Relaxed structures from a DFT study of Ge on Nb's site at the 1/2⟨111⟩ edge dislocation in Nb (Im-3m)

They can include metastable forms and reference structures, such as a clean host or a free molecule. Learned potentials proposed many of the starting structures, and made any amorphous part.

The defect in the dipole's cell (GeNb413), relaxed in PBEsol with the first 230 atoms held:
414
Lattice="32.6508 0 0 0.5205 27.8185 -2.6723 0 0 8.0168" pbc="T T T"
Nb 3.41 17.716 -1.375
Nb 6.192 17.789 -1.361
Nb 11.879 22.409 -1.353
Nb 11.954 26.943 -1.353
Nb 9.033 27.004 -1.351
Nb 8.995 17.804 -1.336
Nb 11.789 17.762 -1.32
Nb 6.155 22.422 -1.344
Nb 9.017 22.437 -1.348
Nb 3.171 26.859 -1.346
Nb 6.121 26.969 -1.348
Nb 3.302 5.685 -0.053
Nb 6.39 5.885 -0.086
Nb 15.481 1.141 0.003
Nb 3.584 1.307 -0.032
Nb 12.477 1.31 0.004
Nb 6.557 1.438 -0.029
Nb 9.505 1.443 -0.002
Nb 21.5 5.403 -0.008
Nb 27.224 5.407 -0.016
Nb 18.624 5.462 0.002
Nb 30.104 5.469 -0.021
Nb 0.351 5.561 -0.037
Nb 15.724 5.557 0.021
Nb 12.765 5.692 0.037
Nb 21.573 10.046 -0.038
Nb 24.371 10.016 -0.019
Nb 27.172 10.042 0.006
Nb 18.805 10.137 -0.041
Nb 29.946 10.129 0.016
Nb 16.091 10.279 -0.03
Nb 32.67 10.267 0.012
Nb 2.693 10.448 0
Nb 13.425 10.468 -0.014
Nb 5.356 10.669 -0.003
Nb 10.761 10.688 -0.009
Nb 8.059 10.792 -0.005
Nb 2.559 15.285 -0.034
Nb 13.566 15.306 0.016
Nb 5.293 15.411 -0.029
Nb 10.831 15.423 0.014
Nb 8.061 15.461 -0.008
Nb 5.227 20.105 -0.019
Nb 8.063 20.132 -0.009
Nb 10.899 20.116 -0.001
Nb 13.72 20.061 -0.001
Nb 13.863 24.626 -0.031
Nb 5.172 24.683 -0.001
Nb 8.065 24.728 -0.011
Nb 10.952 24.707 -0.021
Nb 9.659 5.895 0.06
Nb 4.67 8.166 1.25
Nb 7.227 8.385 1.241
Nb 17.57 3.249 1.349
Nb 32.135 3.3 1.299
Nb 2.482 3.455 1.286
Nb 5.515 3.633 1.29
Nb 8.533 3.694 1.328
Nb 20.587 7.726 1.312
Nb 23.418 7.691 1.316
Nb 26.255 7.699 1.328
Nb 29.085 7.746 1.334
Nb 17.778 7.8 1.318
Nb 31.895 7.833 1.331
Nb 15.009 7.916 1.344
Nb 2.006 7.959 1.305
Nb 17.977 12.588 1.302
Nb 31.684 12.628 1.341
Nb 1.711 12.812 1.332
Nb 15.299 12.77 1.318
Nb 4.395 12.996 1.317
Nb 12.624 12.958 1.338
Nb 7.131 13.103 1.322
Nb 9.905 13.091 1.343
Nb 4.333 17.747 1.3
Nb 7.125 17.8 1.319
Nb 9.928 17.796 1.343
Nb 4.239 22.39 1.33
Nb 7.11 22.431 1.327
Nb 9.97 22.432 1.323
Nb 12.837 22.391 1.317
Nb 4.16 26.903 1.324
Nb 12.938 26.906 1.319
Nb 7.095 26.991 1.324
Nb 10.002 26.994 1.32
Nb 14.587 3.4 1.363
Nb 11.556 3.588 1.361
Nb 12.324 8.103 1.392
Nb 9.76 8.363 1.449
Nb 12.713 17.734 1.354
Nb 1.583 1.199 2.643
Nb 4.579 1.356 2.639
Nb 7.54 1.46 2.65
Nb 31.067 5.497 2.647
Nb 1.327 5.598 2.631
Nb 4.307 5.744 2.611
Nb 7.445 5.911 2.619
Nb 22.504 10.029 2.639
Nb 19.723 10.1 2.63
Nb 16.988 10.227 2.637
Nb 3.465 15.334 2.638
Nb 6.213 15.436 2.649
Nb 11.918 24.685 2.648
Nb 13.477 1.254 2.675
Nb 10.491 1.409 2.674
Nb 19.585 5.438 2.669
Nb 22.454 5.392 2.662
Nb 28.182 5.424 2.655
Nb 16.697 5.521 2.687
Nb 13.761 5.641 2.702
Nb 10.708 5.841 2.738
Nb 25.306 10.019 2.662
Nb 28.101 10.064 2.683
Nb 30.86 10.171 2.688
Nb 0.913 10.322 2.68
Nb 14.311 10.4 2.653
Nb 3.578 10.52 2.668
Nb 11.655 10.622 2.663
Nb 6.257 10.727 2.669
Nb 8.96 10.781 2.669
Nb 14.467 15.253 2.684
Nb 11.748 15.392 2.689
Nb 8.987 15.458 2.673
Nb 6.172 20.118 2.656
Nb 9.008 20.131 2.667
Nb 11.842 20.102 2.672
Nb 6.139 24.705 2.668
Nb 9.026 24.729 2.659
Nb 5.519 8.267 3.889
Nb 0.478 3.348 3.967
Nb 15.587 3.345 4.031
Nb 3.492 3.516 3.958
Nb 12.568 3.525 4.036
Nb 6.523 3.672 3.973
Nb 9.539 3.677 4.014
Nb 21.529 7.71 3.985
Nb 24.364 7.689 3.992
Nb 27.2 7.711 4.003
Nb 18.711 7.77 3.987
Nb 30.025 7.771 4.008
Nb 0.172 7.871 3.996
Nb 15.926 7.873 4.006
Nb 2.905 8.016 3.965
Nb 13.208 8.029 4.043
Nb 8.07 8.384 3.988
Nb 16.19 12.708 3.986
Nb 32.579 12.689 4.011
Nb 2.602 12.876 4
Nb 13.518 12.897 4.004
Nb 5.299 13.046 3.986
Nb 8.057 13.111 4.001
Nb 10.819 13.059 4.019
Nb 13.632 17.699 4.026
Nb 5.261 17.772 3.977
Nb 8.06 17.805 4
Nb 10.86 17.782 4.021
Nb 5.198 22.408 4.001
Nb 8.063 22.436 3.999
Nb 10.923 22.423 3.994
Nb 5.144 26.94 3.997
Nb 13.928 26.86 3.991
Nb 8.065 27.003 3.995
Nb 10.976 26.972 3.992
Nb 10.613 8.295 4.126
Nb 14.479 1.197 5.348
Nb 2.585 1.254 5.315
Nb 5.571 1.402 5.312
Nb 11.483 1.362 5.349
Nb 8.523 1.462 5.334
Nb 20.543 5.418 5.339
Nb 26.268 5.395 5.329
Nb 29.142 5.445 5.326
Nb 32.032 5.528 5.313
Nb 2.31 5.639 5.299
Nb 5.342 5.82 5.266
Nb 23.437 10.02 5.318
Nb 26.24 10.027 5.343
Nb 20.645 10.069 5.304
Nb 17.893 10.18 5.306
Nb 15.199 10.337 5.321
Nb 1.804 10.383 5.349
Nb 12.541 10.544 5.335
Nb 4.464 10.599 5.34
Nb 9.86 10.743 5.339
Nb 7.158 10.771 5.339
Nb 1.658 15.23 5.313
Nb 4.376 15.377 5.312
Nb 7.136 15.454 5.328
Nb 4.285 20.088 5.324
Nb 7.117 20.128 5.332
Nb 9.954 20.126 5.343
Nb 12.782 20.083 5.344
Nb 4.203 24.656 5.346
Nb 7.102 24.72 5.337
Nb 9.988 24.722 5.328
Nb 12.888 24.658 5.317
Nb 17.661 5.49 5.352
Nb 14.746 5.596 5.37
Nb 11.752 5.76 5.393
Nb 8.58 5.912 5.356
Nb 29.026 10.093 5.359
Nb 31.768 10.217 5.36
Nb 15.363 15.196 5.351
Nb 9.91 15.445 5.353
Nb 12.66 15.353 5.362
Nb 1.477 3.4 6.634
Nb 4.504 3.579 6.631
Nb 3.794 8.084 6.621
Nb 6.368 8.347 6.551
Nb 16.581 3.294 6.699
Nb 13.58 3.459 6.709
Nb 10.547 3.64 6.699
Nb 7.53 3.692 6.659
Nb 19.647 7.746 6.658
Nb 22.473 7.699 6.658
Nb 25.31 7.691 6.669
Nb 28.143 7.726 6.677
Nb 16.848 7.834 6.669
Nb 30.961 7.8 6.679
Nb 1.093 7.912 6.66
Nb 14.101 7.968 6.701
Nb 8.903 8.386 6.742
Nb 17.082 12.647 6.652
Nb 0.82 12.751 6.68
Nb 14.409 12.833 6.669
Nb 3.497 12.938 6.667
Nb 11.725 13.014 6.689
Nb 6.211 13.083 6.66
Nb 8.982 13.107 6.681
Nb 11.458 8.194 6.768
Nb 27.969 17.196 -1.353
Nb 30.64 17.411 -1.359
Nb 0.673 17.585 -1.374
Nb 23.784 21.934 -1.394
Nb 20.653 22.074 -1.396
Nb 17.672 22.241 -1.379
Nb 14.76 22.343 -1.363
Nb 23.897 26.367 -1.356
Nb 26.858 26.433 -1.368
Nb 20.93 26.47 -1.364
Nb 17.932 26.64 -1.363
Nb 14.926 26.809 -1.356
Nb 22.59 17.1 -1.348
Nb 25.273 17.088 -1.34
Nb 19.909 17.298 -1.346
Nb 17.245 17.501 -1.332
Nb 14.547 17.658 -1.319
Nb 30.1 22.161 -1.313
Nb 33.04 22.281 -1.332
Nb 3.278 22.368 -1.341
Nb 29.824 26.545 -1.338
Nb 32.824 26.707 -1.339
Nb 27.052 21.964 -1.243
Nb 21.837 19.531 -0.13
Nb 24.352 0.827 -0.016
Nb 21.443 0.855 -0.007
Nb 27.268 0.869 -0.022
Nb 18.486 0.975 -0.003
Nb 30.231 0.989 -0.023
Nb 0.581 1.145 -0.028
Nb 24.36 5.386 -0.014
Nb 24.383 14.736 -0.013
Nb 21.632 14.777 -0.027
Nb 27.13 14.775 -0.004
Nb 18.932 14.944 -0.016
Nb 29.835 14.92 -0.011
Nb 16.255 15.132 0.001
Nb 32.517 15.109 -0.025
Nb 24.391 19.579 -0.001
Nb 19.232 19.811 -0.045
Nb 29.549 19.77 0.029
Nb 32.267 19.932 -0.009
Nb 2.407 20.039 -0.025
Nb 16.509 19.961 -0.013
Nb 22.89 24.153 -0.029
Nb 25.9 24.201 -0.042
Nb 19.854 24.305 -0.049
Nb 28.909 24.279 0.009
Nb 16.827 24.495 -0.045
Nb 31.926 24.453 0.015
Nb 2.246 24.591 0.006
Nb 26.97 19.513 0.132
Nb 20.499 3.143 1.341
Nb 23.393 3.099 1.328
Nb 26.282 3.114 1.316
Nb 29.189 3.184 1.306
Nb 20.695 12.444 1.298
Nb 23.454 12.374 1.313
Nb 26.219 12.386 1.332
Nb 28.97 12.473 1.344
Nb 23.49 17.098 1.318
Nb 26.174 17.134 1.329
Nb 20.789 17.209 1.329
Nb 28.864 17.262 1.318
Nb 18.129 17.438 1.335
Nb 31.536 17.472 1.309
Nb 1.58 17.631 1.296
Nb 21.663 21.977 1.261
Ge 25.119 21.984 1.255
Nb 18.643 22.191 1.285
Nb 1.356 22.313 1.338
Nb 15.721 22.314 1.303
Nb 21.936 26.408 1.311
Nb 24.876 26.356 1.322
Nb 27.826 26.437 1.33
Nb 18.942 26.578 1.307
Nb 30.818 26.598 1.336
Nb 1.174 26.761 1.33
Nb 15.928 26.754 1.314
Nb 15.453 17.609 1.35
Nb 28.133 22.02 1.38
Nb 31.103 22.203 1.355
Nb 22.656 19.426 2.543
Nb 22.543 14.748 2.649
Nb 0.76 15.168 2.644
Nb 20.113 19.736 2.61
Nb 3.344 20.067 2.649
Nb 23.88 24.119 2.646
Nb 20.864 24.24 2.622
Nb 17.826 24.439 2.623
Nb 14.845 24.588 2.637
Nb 22.415 0.834 2.666
Nb 25.327 0.833 2.654
Nb 19.476 0.925 2.67
Nb 28.257 0.907 2.655
Nb 31.23 1.041 2.65
Nb 16.486 1.082 2.673
Nb 25.314 5.39 2.657
Nb 25.297 14.738 2.661
Nb 28.036 14.813 2.669
Nb 19.824 14.877 2.651
Nb 30.729 14.983 2.656
Nb 17.146 15.071 2.668
Nb 25.212 19.601 2.686
Nb 30.442 19.838 2.687
Nb 17.423 19.917 2.65
Nb 0.539 19.969 2.658
Nb 14.651 20.034 2.67
Nb 26.875 24.154 2.658
Nb 29.903 24.331 2.689
Nb 32.921 24.505 2.685
Nb 3.228 24.626 2.675
Nb 27.807 19.577 2.776
Nb 22.688 21.927 3.915
Nb 19.641 22.145 3.949
Nb 21.467 3.12 4.007
Nb 24.356 3.094 3.994
Nb 27.247 3.131 3.985
Nb 18.553 3.204 4.017
Nb 30.164 3.216 3.979
Nb 21.611 12.409 3.972
Nb 24.375 12.367 3.992
Nb 27.14 12.405 4.009
Nb 18.879 12.534 3.971
Nb 29.88 12.517 4.017
Nb 21.691 17.148 4.002
Nb 24.391 17.071 3.994
Nb 27.07 17.139 3.991
Nb 29.75 17.34 3.993
Nb 19.019 17.371 4.006
Nb 32.427 17.53 3.977
Nb 16.352 17.559 4.018
Nb 2.491 17.677 3.968
Nb 29.103 22.095 4.04
Nb 32.063 22.247 4.021
Nb 2.317 22.343 4.006
Nb 16.692 22.278 3.972
Nb 13.798 22.369 3.986
Nb 22.902 26.401 3.994
Nb 25.852 26.362 3.987
Nb 19.936 26.523 3.979
Nb 28.823 26.487 4.004
Nb 16.93 26.697 3.983
Nb 31.823 26.652 4.007
Nb 2.174 26.811 4
Nb 26.016 21.924 4.051
Nb 23.561 19.462 5.249
Nb 23.384 0.821 5.333
Nb 26.295 0.84 5.322
Nb 20.458 0.888 5.338
Nb 29.238 0.94 5.324
Nb 17.486 1.027 5.343
Nb 32.229 1.09 5.32
Nb 23.407 5.386 5.333
Nb 23.462 14.729 5.329
Nb 26.215 14.749 5.334
Nb 20.725 14.823 5.316
Nb 28.939 14.858 5.34
Nb 18.038 15.01 5.336
Nb 31.623 15.049 5.323
Nb 20.992 19.659 5.251
Nb 18.336 19.869 5.312
Nb 31.347 19.889 5.347
Nb 1.471 20.009 5.322
Nb 15.584 20 5.339
Nb 24.878 24.118 5.316
Nb 21.881 24.182 5.298
Nb 18.834 24.379 5.295
Nb 15.833 24.543 5.306
Nb 26.081 19.476 5.443
Nb 28.653 19.706 5.402
Nb 27.88 24.203 5.352
Nb 30.922 24.398 5.361
Nb 1.264 24.549 5.353
Nb 31.148 3.256 6.646
Nb 19.784 12.484 6.642
Nb 22.429 3.105 6.675
Nb 25.317 3.099 6.662
Nb 19.528 3.174 6.689
Nb 28.216 3.153 6.653
Nb 22.532 12.386 6.651
Nb 25.3 12.37 6.671
Nb 28.057 12.434 6.687
Nb 30.783 12.571 6.688

The defect in the dipole's cell (GeNb413), relaxed in PBEsol with the first 230 atoms held:
414
Lattice="32.6508 0 0 0.5205 27.8185 -2.6723 0 0 8.0168" pbc="T T T"
Nb 25.284 17.039 -1.354
Nb 22.582 17.095 -1.353
Nb 23.793 21.912 -1.389
Nb 20.648 22.086 -1.402
Nb 17.668 22.239 -1.383
Nb 23.89 26.363 -1.35
Nb 20.927 26.477 -1.362
Nb 17.927 26.644 -1.361
Nb 14.924 26.809 -1.356
Nb 19.906 17.304 -1.349
Nb 17.246 17.505 -1.334
Nb 26.84 26.405 -1.327
Nb 3.302 5.685 -0.053
Nb 6.39 5.885 -0.086
Nb 21.847 19.557 -0.133
Nb 19.237 19.814 -0.052
Nb 19.835 24.319 -0.05
Nb 24.354 0.816 -0.009
Nb 21.44 0.858 -0.006
Nb 27.271 0.87 -0.011
Nb 18.482 0.978 -0.004
Nb 15.481 1.141 0.003
Nb 12.477 1.31 0.004
Nb 21.5 5.403 -0.008
Nb 24.36 5.384 -0.013
Nb 27.224 5.407 -0.016
Nb 18.624 5.462 0.002
Nb 30.104 5.469 -0.021
Nb 0.351 5.561 -0.037
Nb 15.724 5.557 0.021
Nb 12.765 5.692 0.037
Nb 21.573 10.046 -0.038
Nb 24.371 10.016 -0.019
Nb 27.172 10.042 0.006
Nb 18.805 10.137 -0.041
Nb 29.946 10.129 0.016
Nb 16.091 10.279 -0.03
Nb 13.425 10.468 -0.014
Nb 24.377 14.71 -0.019
Nb 21.621 14.776 -0.034
Nb 27.14 14.761 -0.001
Nb 18.927 14.946 -0.017
Nb 16.256 15.135 0.001
Nb 24.396 19.438 -0.031
Nb 25.882 24.14 0.009
Nb 22.866 24.154 -0.032
Nb 16.822 24.494 -0.044
Nb 9.659 5.895 0.06
Nb 4.67 8.166 1.25
Nb 7.227 8.385 1.241
Nb 20.5 3.145 1.339
Nb 23.394 3.094 1.328
Nb 26.281 3.11 1.319
Nb 17.57 3.249 1.349
Nb 29.187 3.184 1.31
Nb 32.135 3.3 1.299
Nb 2.482 3.455 1.286
Nb 5.515 3.633 1.29
Nb 8.533 3.694 1.328
Nb 20.587 7.726 1.312
Nb 23.418 7.691 1.316
Nb 26.255 7.699 1.328
Nb 29.085 7.746 1.334
Nb 17.778 7.8 1.318
Nb 31.895 7.833 1.331
Nb 15.009 7.916 1.344
Nb 2.006 7.959 1.305
Nb 20.691 12.442 1.295
Nb 23.449 12.367 1.309
Nb 26.223 12.377 1.333
Nb 28.975 12.471 1.346
Nb 17.977 12.588 1.302
Nb 15.299 12.77 1.318
Nb 23.482 17.05 1.316
Nb 26.185 17.077 1.317
Nb 20.791 17.225 1.321
Nb 18.135 17.444 1.333
Nb 24.929 21.908 1.348
Nb 21.684 22.006 1.252
Nb 18.651 22.197 1.285
Nb 21.92 26.427 1.311
Nb 24.873 26.358 1.333
Nb 27.831 26.449 1.347
Nb 18.929 26.586 1.311
Nb 15.924 26.755 1.314
Nb 14.587 3.4 1.363
Nb 11.556 3.588 1.361
Nb 12.324 8.103 1.392
Nb 9.76 8.363 1.449
Nb 22.695 19.476 2.53
Nb 31.067 5.497 2.647
Nb 1.327 5.598 2.631
Nb 4.307 5.744 2.611
Nb 7.445 5.911 2.619
Nb 22.504 10.029 2.639
Nb 19.723 10.1 2.63
Nb 16.988 10.227 2.637
Nb 22.532 14.739 2.639
Nb 19.82 14.884 2.649
Nb 20.125 19.745 2.602
Nb 17.428 19.921 2.644
Nb 20.848 24.253 2.623
Nb 17.82 24.44 2.623
Nb 22.415 0.834 2.666
Nb 25.322 0.824 2.663
Nb 19.474 0.93 2.667
Nb 28.252 0.904 2.662
Nb 16.484 1.085 2.673
Nb 13.477 1.254 2.675
Nb 19.585 5.438 2.669
Nb 22.454 5.392 2.662
Nb 25.314 5.388 2.658
Nb 28.182 5.424 2.655
Nb 16.697 5.521 2.687
Nb 13.761 5.641 2.702
Nb 10.708 5.841 2.738
Nb 25.306 10.019 2.662
Nb 28.101 10.064 2.683
Nb 30.86 10.171 2.688
Nb 14.311 10.4 2.653
Nb 11.655 10.622 2.663
Nb 25.303 14.714 2.66
Nb 17.146 15.073 2.667
Nb 25.23 19.433 2.723
Nb 23.873 24.131 2.653
Nb 26.89 24.174 2.693
Nb 5.519 8.267 3.889
Nb 22.733 21.94 3.919
Nb 21.468 3.121 4.008
Nb 24.356 3.092 3.997
Nb 27.246 3.13 3.988
Nb 18.552 3.208 4.018
Nb 30.165 3.218 3.98
Nb 0.478 3.348 3.967
Nb 15.587 3.345 4.031
Nb 12.568 3.525 4.036
Nb 6.523 3.672 3.973
Nb 9.539 3.677 4.014
Nb 21.529 7.71 3.985
Nb 24.364 7.689 3.992
Nb 27.2 7.711 4.003
Nb 18.711 7.77 3.987
Nb 30.025 7.771 4.008
Nb 0.172 7.871 3.996
Nb 15.926 7.873 4.006
Nb 2.905 8.016 3.965
Nb 13.208 8.029 4.043
Nb 8.07 8.384 3.988
Nb 21.606 12.408 3.969
Nb 24.373 12.36 3.989
Nb 27.144 12.4 4.012
Nb 18.876 12.534 3.97
Nb 16.19 12.708 3.986
Nb 24.383 17.029 3.989
Nb 21.682 17.154 3.994
Nb 19.022 17.378 4
Nb 16.354 17.561 4.016
Nb 19.643 22.148 3.95
Nb 16.693 22.278 3.967
Nb 22.907 26.388 3.986
Nb 25.856 26.374 4.014
Nb 19.931 26.53 3.982
Nb 16.925 26.699 3.984
Nb 10.613 8.295 4.126
Nb 26.003 21.923 4.066
Nb 23.555 19.439 5.239
Nb 20.999 19.66 5.246
Nb 23.385 0.819 5.338
Nb 26.294 0.843 5.334
Nb 20.46 0.89 5.339
Nb 29.24 0.946 5.333
Nb 17.484 1.03 5.343
Nb 14.479 1.197 5.348
Nb 20.543 5.418 5.339
Nb 23.407 5.386 5.333
Nb 26.268 5.395 5.329
Nb 29.142 5.445 5.326
Nb 32.032 5.528 5.313
Nb 2.31 5.639 5.299
Nb 5.342 5.82 5.266
Nb 23.437 10.02 5.318
Nb 26.24 10.027 5.343
Nb 20.645 10.069 5.304
Nb 17.893 10.18 5.306
Nb 15.199 10.337 5.321
Nb 12.541 10.544 5.335
Nb 23.452 14.719 5.317
Nb 26.226 14.729 5.34
Nb 20.717 14.826 5.315
Nb 18.036 15.011 5.334
Nb 18.34 19.873 5.304
Nb 24.876 24.126 5.34
Nb 21.859 24.197 5.301
Nb 18.825 24.383 5.294
Nb 15.83 24.543 5.306
Nb 17.661 5.49 5.352
Nb 14.746 5.596 5.37
Nb 11.752 5.76 5.393
Nb 8.58 5.912 5.356
Nb 29.026 10.093 5.359
Nb 31.768 10.217 5.36
Nb 26.088 19.455 5.444
Nb 31.147 3.257 6.648
Nb 1.477 3.4 6.634
Nb 3.794 8.084 6.621
Nb 6.368 8.347 6.551
Nb 22.526 12.383 6.646
Nb 19.78 12.485 6.64
Nb 22.432 3.104 6.676
Nb 25.318 3.097 6.667
Nb 19.529 3.174 6.687
Nb 28.215 3.155 6.657
Nb 16.581 3.294 6.699
Nb 13.58 3.459 6.709
Nb 10.547 3.64 6.699
Nb 7.53 3.692 6.659
Nb 19.647 7.746 6.658
Nb 22.473 7.699 6.658
Nb 25.31 7.691 6.669
Nb 28.143 7.726 6.677
Nb 16.848 7.834 6.669
Nb 30.961 7.8 6.679
Nb 1.093 7.912 6.66
Nb 14.101 7.968 6.701
Nb 8.903 8.386 6.742
Nb 25.299 12.364 6.67
Nb 28.062 12.431 6.688
Nb 17.082 12.647 6.652
Nb 14.409 12.833 6.669
Nb 11.458 8.194 6.768
Nb 27.981 17.199 -1.357
Nb 30.64 17.417 -1.37
Nb 0.685 17.595 -1.381
Nb 3.422 17.738 -1.37
Nb 6.197 17.787 -1.358
Nb 14.755 22.344 -1.363
Nb 11.952 26.942 -1.355
Nb 6.121 26.97 -1.35
Nb 9.032 27.001 -1.353
Nb 14.546 17.658 -1.319
Nb 8.993 17.801 -1.332
Nb 11.79 17.762 -1.316
Nb 27.054 21.978 -1.278
Nb 30.11 22.168 -1.317
Nb 0.415 22.263 -1.328
Nb 3.312 22.335 -1.333
Nb 6.151 22.424 -1.343
Nb 9.006 22.429 -1.34
Nb 11.874 22.408 -1.35
Nb 29.827 26.546 -1.327
Nb 32.833 26.705 -1.332
Nb 3.172 26.856 -1.344
Nb 30.233 0.992 -0.014
Nb 0.581 1.146 -0.023
Nb 3.585 1.308 -0.03
Nb 6.559 1.438 -0.031
Nb 9.506 1.443 -0.004
Nb 32.67 10.271 0.013
Nb 2.693 10.45 0.002
Nb 5.356 10.672 -0.002
Nb 10.76 10.691 -0.009
Nb 8.059 10.794 -0.007
Nb 29.843 14.926 -0.015
Nb 32.52 15.117 -0.028
Nb 2.566 15.303 -0.029
Nb 13.565 15.307 0.016
Nb 5.292 15.424 -0.028
Nb 10.827 15.428 0.014
Nb 8.051 15.478 -0.012
Nb 29.541 19.786 0.021
Nb 32.243 19.931 -0.017
Nb 2.403 20.034 -0.036
Nb 16.51 19.963 -0.016
Ge 5.234 20.102 -0.016
Nb 8.067 20.128 -0.001
Nb 10.921 20.112 0.007
Nb 13.717 20.062 0.001
Nb 28.918 24.284 0.028
Nb 31.943 24.45 0.019
Nb 2.266 24.573 0.006
Nb 13.859 24.626 -0.031
Nb 5.173 24.678 -0.002
Nb 8.05 24.71 -0.013
Nb 10.941 24.701 -0.02
Nb 26.939 19.527 0.102
Nb 31.684 12.63 1.341
Nb 1.712 12.817 1.332
Nb 4.395 13 1.317
Nb 12.623 12.96 1.337
Nb 7.13 13.111 1.318
Nb 9.902 13.094 1.339
Nb 28.867 17.276 1.315
Nb 31.529 17.48 1.3
Nb 1.581 17.633 1.29
Nb 15.454 17.613 1.349
Nb 4.33 17.75 1.294
Nb 7.106 17.827 1.308
Nb 9.913 17.805 1.346
Nb 1.369 22.304 1.329
Nb 15.721 22.312 1.302
Nb 4.247 22.397 1.329
Nb 7.082 22.402 1.321
Nb 9.944 22.416 1.326
Nb 12.829 22.393 1.323
Nb 30.827 26.602 1.345
Nb 1.18 26.761 1.334
Nb 4.161 26.907 1.325
Nb 12.934 26.903 1.317
Nb 7.094 26.988 1.319
Nb 9.999 26.989 1.317
Nb 12.711 17.733 1.36
Nb 28.099 22.057 1.376
Nb 31.096 22.208 1.353
Nb 1.583 1.199 2.645
Nb 4.58 1.356 2.638
Nb 7.541 1.46 2.648
Nb 0.76 15.176 2.643
Nb 6.204 15.457 2.639
Nb 0.559 19.971 2.637
Nb 3.364 20.057 2.593
Nb 14.838 24.586 2.638
Nb 11.91 24.681 2.648
Nb 31.232 1.038 2.654
Nb 10.489 1.405 2.674
Nb 0.913 10.323 2.681
Nb 3.579 10.525 2.671
Nb 6.257 10.728 2.668
Nb 8.96 10.784 2.667
Nb 28.047 14.808 2.668
Nb 30.735 14.989 2.652
Nb 3.459 15.323 2.652
Nb 14.464 15.255 2.685
Nb 11.745 15.397 2.689
Nb 8.986 15.463 2.67
Nb 27.785 19.627 2.743
Nb 30.437 19.847 2.683
Nb 14.651 20.034 2.672
Nb 6.164 20.113 2.676
Nb 8.999 20.127 2.674
Nb 11.836 20.101 2.681
Nb 29.932 24.345 2.7
Nb 32.936 24.5 2.687
Nb 3.222 24.643 2.689
Nb 6.132 24.691 2.659
Nb 9.02 24.725 2.658
Nb 3.492 3.517 3.958
Nb 29.884 12.519 4.018
Nb 32.58 12.693 4.011
Nb 2.603 12.88 4.003
Nb 13.518 12.898 4.004
Nb 5.299 13.05 3.987
Nb 8.055 13.116 3.997
Nb 10.817 13.062 4.016
Nb 27.088 17.132 3.987
Nb 29.753 17.352 3.982
Nb 32.429 17.539 3.968
Nb 2.51 17.694 3.962
Nb 13.632 17.7 4.029
Nb 5.261 17.776 3.978
Nb 8.039 17.819 4.005
Nb 10.854 17.785 4.025
Nb 29.112 22.118 4.037
Nb 32.082 22.242 4.021
Nb 2.348 22.323 3.998
Nb 5.199 22.399 4
Nb 8.034 22.417 4.006
Nb 10.909 22.419 3.998
Nb 13.793 22.369 3.988
Nb 28.826 26.497 4.019
Nb 31.83 26.655 4.015
Nb 2.182 26.809 4.004
Nb 5.143 26.944 3.995
Nb 13.927 26.859 3.99
Nb 8.06 26.999 3.99
Nb 10.973 26.969 3.989
Nb 32.23 1.094 5.324
Nb 2.584 1.255 5.316
Nb 5.571 1.405 5.31
Nb 11.482 1.361 5.348
Nb 8.523 1.461 5.331
Nb 1.805 10.384 5.35
Nb 4.465 10.6 5.341
Nb 9.859 10.743 5.338
Nb 7.157 10.775 5.337
Nb 28.949 14.864 5.335
Nb 31.628 15.054 5.321
Nb 1.657 15.237 5.314
Nb 4.383 15.397 5.322
Nb 7.142 15.438 5.313
Nb 31.347 19.893 5.337
Nb 1.479 20.003 5.315
Nb 15.585 20.002 5.336
Nb 4.295 20.081 5.307
Nb 12.779 20.085 5.345
Nb 7.108 24.736 5.322
Nb 9.98 24.716 5.327
Nb 12.881 24.657 5.317
Nb 15.363 15.196 5.351
Nb 9.909 15.448 5.351
Nb 12.658 15.355 5.363
Nb 28.654 19.713 5.385
Nb 7.098 20.118 5.388
Nb 9.933 20.122 5.36
Nb 27.905 24.223 5.37
Nb 30.939 24.4 5.368
Nb 1.272 24.544 5.355
Nb 4.208 24.64 5.355
Nb 4.505 3.58 6.631
Nb 30.787 12.574 6.689
Nb 0.82 12.753 6.682
Nb 3.496 12.947 6.67
Nb 11.725 13.013 6.688
Nb 6.211 13.086 6.66
Nb 8.983 13.11 6.68
